Computed values

With HSE06 on r2SCAN geometries, we obtain for an In atom (bonded to 5 O; 3.96 Å from the defect) at an O vacancy holding one H (charge -1; as H on metal; the missing O was bonded to 1 In, 1 Ga and 1 Zn; nearest metals In at 1.5 Å, Ga at 1.7 Å, Zn at 1.9 Å, Zn at 3.4 Å and Zn at 3.4 Å) in amorphous InGaZnO4 of low density (5.24 g/cm³) (remark: such values missed their lab check, which had only other elements; a learned potential made the glass; metals trap two of the electrons, and in HSE06 such forms are almost never as stable as charge +1) a ¹¹⁵In NQCC (C_Q) of -174 MHz.